First-principles data

Within PW6B95-D3(BJ)//ωB97X-D3(BJ), the gas-phase reaction WOF4 + HCl → WOClF3 + HF (remark: the same calculation in ωB97M-V missed its lab check on activation energies) is found to have a ΔH‡(298 K) relative to separated reactants on the singlet surface of 47.6 kJ/mol. the gas-phase addition MoO2I2 + SiH2Cl2 → MoO(SiH2ClO)ClI2 was studied in PW6B95-D3(BJ)//ωB97X-D3(BJ) (remark: not checked against measurements), where its ΔH‡(298 K) relative to separated reactants on the singlet surface equals 59.0 kJ/mol. Within PBE0-D3(BJ), the gas-phase reaction PH2(OEt) → PH + EtOH (remark: not checked against measurements; the products need a change of spin) is found to have a ΔH‡_298K for a single step of 259.7 kJ/mol and an entropy of activation at 298 K and 1 bar (one step) of 8 J/(mol K). the gas-phase ligand exchange WH2Cp2 + Al(CH3)2Cl → WHCp2Cl + AlH(CH3)2 was studied in PW6B95-D3(BJ)//ωB97X-D3(BJ) (remark: not checked against measurements; the saddle lies below the separated products), where its ΔH‡(298 K) relative to separated reactants on the singlet surface equals 88.6 kJ/mol. Within ωB97M-V, the gas-phase reaction SeH(CF3) → Se + CHF3 (remark: not checked against measurements; the products need a change of spin) is found to have a ΔH‡_298K for a single step of 259.8 kJ/mol, a Gibbs free energy of activation at 298 K and 1 bar (one step) of 261 kJ/mol, a Gibbs free energy of activation at 500 K and 1 bar (one step) of 262 kJ/mol, a Gibbs free energy of activation at 700 K and 1 bar (one step) of 264 kJ/mol and an entropy of activation at 298 K and 1 bar (one step) of -3 J/(mol K). Within CCSD(T)//PBE0-D3(BJ), the gas-phase reaction SiMe(OMe)3 + H2O → Si(OH)(OMe)3 + CH4 (remark: not checked against measurements; the barrier from the reactants' complex may be much higher) is found to have a HTS − ΣH(separated reactants) at 298 K, one step of 172.3 kJ/mol. the oxidative-addition channel of the gas-phase Ir(acac)(CO)2 + CH4 reaction leading to IrH(acac)(CH3)(CO)2 (acac: acetylacetonate) was studied in r2SCAN-D4//ωB97X-D3(BJ) (remark: the same calculation in ωB97M-V missed its lab check on activation energies), where its ΔH‡(298 K) relative to separated reactants on the singlet surface equals 159.5 kJ/mol. Within CCSD(T)//ωB97X-D3(BJ), the vapor-phase conversion of VOCl3 and Si2H6 into VH(O)Cl2 and SiH3SiH2Cl by exchange of ligands (remark: not checked against measurements; its basis overbinds saddles with such heavy atoms, so the barrier is probably too low) is found to have a ΔH‡(298 K) relative to separated reactants on the singlet surface of 96.5 kJ/mol. the gas-phase reaction Rh(EtCp)(cod) + NH3 → Rh(NH2)(cod) + EtCpH (cod: 1,5-cyclooctadiene) was studied in ωB97M-V//PBE0-D3(BJ) (remark: not checked against measurements; the saddle lies below the separated products; the barrier from the reactants' complex may be much higher), where its HTS − ΣH(separated reactants) at 298 K, one step equals 152.9 kJ/mol, its single-step activation free energy from separated reactants at 298 K and 1 bar equals 198 kJ/mol, its single-step activation free energy from separated reactants at 500 K and 1 bar equals 229 kJ/mol and its single-step activation free energy from separated reactants at 700 K and 1 bar equals 260 kJ/mol. the gas-phase reaction Co(acac)3 + H2O → Co(OH)(acac)2 + Hacac (acac: acetylacetonato) was studied in r2SCAN-D4//ωB97M-V (remark: not checked against measurements; the saddle lies below the separated products; the products need a change of spin; the barrier from the reactants' complex may be much higher), where its HTS − ΣH(separated reactants) at 298 K, one step equals 109.1 kJ/mol. the gas-phase protolysis Ir(C2H4)2Cp + HCOOH → Ir(C2H4)2(HCOO) + CpH was studied in ωB97M-V//ωB97X-D3(BJ) (remark: this method missed its lab check on activation energies), where its ΔH‡(298 K) relative to separated reactants on the singlet surface equals 120.6 kJ/mol. Within PBE0-D3(BJ), the gas-phase reaction SiBr4 + H2S → SiBr3(SH) + HBr (remark: not checked against measurements; the barrier from the reactants' complex may be much higher) is found to have a HTS − ΣH(separated reactants) at 298 K, one step of 124.2 kJ/mol and a single-step activation entropy from isolated reactants at T = 298 K, p = 1 bar of -136 J/(mol K). the gas-phase oxidative addition W(CO)5 + CH4 → WH(CH3)(CO)5 was studied in r2SCAN-D4//ωB97X-D3(BJ) (remark: the same calculation in ωB97M-V missed its lab check on activation energies), where its ΔH‡(298 K) relative to separated reactants on the singlet surface equals 82.3 kJ/mol. the gas-phase reaction SiH2Br2 + NH3 → SiH2Br(NH2) + HBr was studied in ωB97M-V//PBE0-D3(BJ) in PySCF (remark: not checked against measurements; the barrier from the reactants' complex may be much higher), where its HTS − ΣH(separated reactants) at 298 K, one step equals 21.4 kJ/mol. the gas-phase reaction Al(OiPr)3 → Al(OH)(OiPr)2 + propene was studied in ωB97M(2)//PBE0-D3(BJ) (remark: not checked against measurements), where its ΔH‡_298K for a single step equals 259.3 kJ/mol. the reaction NbF5(g) + Si2Cl6(g) → Nb(SiCl3)F4(g) + SiCl3F(g) was studied in PW6B95-D3(BJ)//ωB97X-D3(BJ) (remark: not checked against measurements), where its ΔH‡(298 K) relative to separated reactants on the singlet surface equals 107.8 kJ/mol. Within PBE0-D3(BJ)//ωB97X-D3(BJ), the gas-phase reaction MoCl5 + SiH(NH2)3 → MoHCl4 + SiCl(NH2)3 (second reactant: a molecular model of a hydride on nitride; surface modeled: silicon nitride) (remark: not checked against measurements) is found to have an enthalpy barrier at 298 K with respect to the free reactants on the doublet potential energy surface of -15.3 kJ/mol. the bimolecular oxidative-addition reaction between Pt(CH2CHCH2)2(g) and HI(g) producing PtH(CH2CHCH2)2I(g) was studied in PW6B95-D3(BJ)//ωB97X-D3(BJ) (remark: the same calculation in ωB97M-V missed its lab check on activation energies), where its ΔH‡(298 K) relative to separated reactants on the singlet surface equals 24.1 kJ/mol. the gas-phase protolysis InCl3 + HI → InCl2I + HCl was studied in ωB97M-V//ωB97X-D3(BJ) (remark: this method missed its lab check on activation energies), where its ΔH‡(298 K) relative to separated reactants on the singlet surface equals -11.3 kJ/mol. the gas-phase reaction Al(CH2CHCH2)Cl2 → AlHCl2 + CH2CCH2 was studied in r2SCAN-D4//PBE0-D3(BJ) (remark: the same calculation in ωB97M-V missed its lab check on main-group barriers; a bond opens before this saddle, over an unknown barrier), where its activation enthalpy ΔH‡ at 298 K, one step equals 175.1 kJ/mol. the gas-phase reaction SeH(NCO) → Se + HNCO was studied in ωB97M-V//PBE0-D3(BJ) (remark: not checked against measurements; the products need a change of spin), where its ΔH‡_298K for a single step equals 176.4 kJ/mol, its Gibbs free energy of activation at 298 K and 1 bar (one step) equals 176 kJ/mol, its Gibbs free energy of activation at 500 K and 1 bar (one step) equals 177 kJ/mol and its Gibbs free energy of activation at 700 K and 1 bar (one step) equals 177 kJ/mol. the gas-phase reaction IrH(PF3)4 + NH3 → Ir(NH2)(PF3)4 + H2 was studied in ωB97M(2)//PBE0-D3(BJ) (remark: not checked against measurements; a lower saddle may have been missed; the barrier from the reactants' complex may be much higher), where its HTS − ΣH(separated reactants) at 298 K, one step equals 336.6 kJ/mol. Within r2SCAN-D4//PBE0-D3(BJ), the gas-phase reaction Hf(NMe2)3(NEtMe) → HfH(NMe2)3 + MeN=CHMe (remark: not checked against measurements; the saddle lies below the separated products) is found to have a ΔH‡_298K for a single step of 159.2 kJ/mol. the gas-phase abstraction Ir(MeCp)(chd) + OH → Ir(cyclo[C(CH2)CHCHCHCH])(chd) + H2O (chd: 1,3-cyclohexadiene) was studied in r2SCAN-D4//ωB97X-D3(BJ) (remark: the same calculation in ωB97M-V missed its lab check on activation energies), where its enthalpy barrier at 298 K with respect to the free reactants on the doublet potential energy surface equals -38.1 kJ/mol. Within PBE0-D3(BJ), the gas-phase reaction ZrMe4 + H2S → ZrMe3(SH) + CH4 (remark: not checked against measurements; the barrier from the reactants' complex may be much higher) is found to have a HTS − ΣH(separated reactants) at 298 K, one step of 9.7 kJ/mol and a single-step activation entropy from isolated reactants at T = 298 K, p = 1 bar of -140 J/(mol K). the gas-phase reaction Ti(OiPr)4 + H2O → Ti(OH)(OiPr)3 + iPrOH was studied in ωB97M(2)//PBE0-D3(BJ) (remark: not checked against measurements; the saddle lies below the separated products; the barrier from the reactants' complex may be much higher), where its HTS − ΣH(separated reactants) at 298 K, one step equals 12.9 kJ/mol. the gas-phase reaction GaH2(nPr) → GaH3 + propene was studied in ωB97M(2)//PBE0-D3(BJ) (remark: the same calculation in ωB97M-V missed its lab check), where its ΔH‡_298K for a single step equals 124.3 kJ/mol. the gas-phase reaction TiCl3(NEtMe) → TiCl3(NHMe) + C2H4 was studied in ωB97M(2)//PBE0-D3(BJ) (remark: not checked against measurements), where its ΔH‡_298K for a single step equals 293.5 kJ/mol. the gas-phase reaction Ga(NEtMe)3 → Ga(NHMe)(NEtMe)2 + C2H4 was studied in PBE0-D3(BJ) (remark: not checked against measurements), where its ΔH‡_298K for a single step equals 260.7 kJ/mol and its entropy of activation at 298 K and 1 bar (one step) equals 1 J/(mol K). the gas-phase reaction La(iPrCp)3 + H2O → La(iPrCp)2(OH) + iPrCpH was studied in PBE0-D3(BJ) (remark: not checked against measurements; the saddle lies below the separated products; the barrier from the reactants' complex may be much higher), where its HTS − ΣH(separated reactants) at 298 K, one step equals 27.0 kJ/mol and its single-step activation entropy from isolated reactants at T = 298 K, p = 1 bar equals -148 J/(mol K). Within r2SCAN-D4//PBE0-D3(BJ), the gas-phase reaction AlMe2(NiPr2) → AlMe2(NHiPr) + propene (remark: not checked against measurements) is found to have a ΔH‡_298K for a single step of 265.4 kJ/mol. the gas-phase reaction tmeda → CH3N(CH3)CHCH2 + HN(CH3)2 (tmeda: tetramethylethylenediamine) was studied in RPBE//PBE0-D3(BJ) (remark: the same calculation in ωB97M-V missed its lab check on main-group barriers), where its activation enthalpy ΔH‡ at 298 K, one step equals 235.8 kJ/mol.